First-principles data

1. tetragonal barium zinc silicide BaZn2Si2 (space group #139): GGA-PBEsol density 5.46 g/cm³, states at Fermi level 0.18 per eV per atom